GdNbO4 in C2/c, (110) surface, 9.6 Å film / HSE06 / electron affinity 1.2 eV
As1 Fe1 Mn1 in #189, (10-10) face, thickness t = 5.4 Å / PBEsol / work function 4.4 eV
BaAuAgGe2 in I-4m2 / r2SCAN+SOC / volume 23 Å³ per atom
Ca1 Cl2 I2 Rb2 in #139, neutral Rb interstitial, supercell of 35 atoms / r²SCAN / largest shift of a host atom 0.916 Å
KPtF₆ (potassium hexafluoroplatinate(V)) in #166, Sr atom occupying a K lattice site, Sr doping level: 12.5% / r2SCAN+SOC / density of states within about 0.4 eV of the Fermi level 0.414 states/eV per atom
YMnGeO5 in P-1, Al substituting for Ge, 1 in 4 / r2SCAN+rVV10 (remark: doubtful: it includes the strain energy of another functional's geometry) / substitution energy -3.0 eV
Hf3 S1 Se1 Te4 in #156, neutral missing Hf atom (next to 3 S), supercell of 36 atoms / HSE06+D3(BJ) (remark: doubtful: the cell, or its vacuum, may be too small for this result) / density of states within about 0.4 eV of the Fermi level 0.121 states/eV per atom
Ni₃Si (trinickel silicide) in #139, neutral missing Ni atom (site 3 of 3), supercell of 32 atoms / LDA / density of states within about 0.4 eV of the Fermi level 0.896 states/eV per atom
Cl5 Fr2 S1 Ta1 in #107, neutral Cl interstitial, supercell of 36 atoms / DD-r2SCANH / net spin moment of the cell 1 μB / largest spin moment on one atom 0.648 μB
Co1 Fe1 Ge2 Sc1 in #119, Ni atom occupying a Fe lattice site, substituted fraction x = 1/5 / BEEF-vdW / density of states within about 0.4 eV of the Fermi level 0.711 states/eV per atom
Ga3 Mg2 Pd2 in #12, (001) face, thickness t = 6.2 Å / PBEsol / surface energy 1.4 J/m²
ZrNb2Mo2 in Cmcm / PBEsol / lowest optical phonon at the zone centre (negative if imaginary) 70.56 cm⁻¹